crystal & space group & functional & volume per atom [A^3/atom] \\
\hline
NiPTa$_{2}$ & P2$_{1}$/m, no. 11 & r2SCAN & 14.2 \\
AlZn$_{3}$Zr$_{2}$ & R$\bar{3}$m, no. 166 & PBEsol & 16.4 \\
C$_{48}$Cr$_{47}$S & P$\bar{6}$2m, no. 189 & PBEsol & 8.1 \\
Fe$_{5}$Pt$_{4}$ & I4/mmm, no. 139 & r2SCAN & 13.7 \\
Al$_{5}$Co & I4/mcm, no. 140 & PBEsol & 15.2 \\
Se$_{4}$Tb$_{5}$ & R$\bar{3}$m, no. 166 & r2SCAN+rVV10 & 25.1 \\
SbSe & Cmce & r2SCAN+D4 & 28.1 \\
MnO$_{6}$SbSr$_{2}$ & I4/m, no. 87 & r2SCAN+U & 12.5 \\